First-principles data

Formula & Symmetry & Functional & Result \\
\hline
monoclinic CuLi$_4$O$_6$Te & #5 & r²SCAN & volume 9 Å³/atom \\
orthorhombic NiSnTe & #29 & r²SCAN & reflectance (450 nm) 60 %; reflectance (550 nm) 60 %; reflectance (633 nm) 60 %; reflectance (650 nm) 60 % \\